Si(100)-p(2×2) (clean, buckled dimers), Si atom (in H8NSi3; bonded to 2 H and N, and to Si of the surface) of reacted trisilylamine (split into H8NSi3 (on Si) and H (on Si)), areal coverage of 0.85 per square nanometer / PBEsol ΔSCF on r²SCAN+rVV10 geometries (remark: its lab check passed, but had no case like this; other products may be lower) / Si 2p3/2 XPS binding energy referred to the vacuum level of the surface before adsorption and calibrated to a single measured peak 105.83 eV / XPS chemical shift of Si 2p3/2 from the substrate component 1.49 eV
α-cristobalite SiO2(101) with 4.9 single silanols per nm², surface Si atom (bonded to 3 O, and to O of the adsorbate; 1.9 Å below the adsorbate-free surface's top heavy atom) beside reacted butanal (turned into C4H9O2 (with OH from the slab, on Si)), coverage 0.61 per nm² / HSE06 ΔSCF on r²SCAN+rVV10 geometries (remark: its lab check passed, but had no case like this; other products may be lower) / Si 2p3/2 XPS binding energy referred to the vacuum level of the surface before adsorption and calibrated to a single measured peak 108.48 eV / XPS chemical shift of Si 2p3/2 from the substrate component -0.21 eV